Simulation summary

Task: estimate the HSE06 result for langasite-type Ba₃Ga₃NbSi₂O₁₄.
Answer: calculated band gap 5.21 eV

Q: What does HSE06+D3 give for Br3 Y1 in Cmcm?
A: The calculated band gap is 3.69 eV.

Task: estimate the HSE06 result for Al1 Na3 P2 in Ibam.
Answer: calculated band gap 2.21 eV

Task: estimate the HSE06 result for As1 Br1 In2 Se1 in Cmc2₁.
Answer: calculated band gap 1.77 eV

Task: estimate the HSE06+D3 result for Al1 In1 S3 in Cc.
Answer: calculated band gap 3.19 eV

Measurements on BaPt4Ge12 (Im-3) find a band gap of 0 eV (filled skutterudite, a metal, no gap).
Q: What does GGA-PBE give for skutterudite BaPt₄Ge₁₂?
A: The calculated band gap is 0.00 eV.

Q: What does r²SCAN+rVV10 give for Hg2 Sr2 Te1 in R3̄m?
A: The calculated band gap is 0.00 eV.

Q: What does DD-r²SCANH give for Ca1 S4 Sc2 in Cmcm?
A: The calculated band gap is 1.98 eV.

Task: estimate the r²SCAN result for Ag2 Cd1 in Cmcm.
Answer: calculated band gap 0.00 eV

Task: estimate the HSE06 with spin-orbit coupling result for Au1 P1 Rb1 in Cmce.
Answer: calculated band gap 1.24 eV

Task: estimate the G0W0 with spin-orbit coupling result for Ba1 I4 In1 Rb1 in I2₁2₁2₁.
Answer: calculated band gap 4.46 eV

Q: What does r²SCAN+rVV10 give for Cl1 Pb1 Se1 Tl1 in P4/mmm?
A: The calculated band gap is 0.15 eV.

Q: What does r²SCAN give for Hg1 O5 Te2 in P2₁?
A: The calculated band gap is 2.27 eV.

Q: What does r²SCAN+rVV10 give for Au2 La1 Si2 in I4/mmm?
A: The calculated band gap is 0.00 eV.

Q: What does r²SCAN give for Pr1 Pt1 Sb1 in P6₃mc (remark: 4f levels left out)?
A: The calculated band gap is 0.00 eV.

Q: What does r²SCAN+rVV10 give for Cs2AgCl3 in Immm?
A: The calculated band gap is 2.22 eV.